DFT results

At the transition-state theory on r2SCAN+rVV10 (no better than guessing on published processes) level, the initial uptake of MoCl5 after the inhibitor trimethylamine (100 Pa; a full layer wherever it stays) on W(110) (bare) against a-Si3N4 terminated by NH2 at 4.3 per nm² and NH at 4.3 per nm² (precursor at 10 Pa) (remark: this method missed its lab check on sticking probabilities; first steps on ideal surfaces, not a film's selectivity; one patch of a glass that a learned potential made; the slab has a lower form; this approach missed its lab check on selectivity; uptake on Si3N4 may be too high; uptake on W(110) is rough) shows a log10(R_W(110)/R_Si3N4) for uptake at 250 °C of 0.0, a log10(R_W(110)/R_Si3N4) for uptake at 400 °C of 0.1 and a log10(R_W(110)/R_Si3N4) for uptake at 550 °C of 0.5.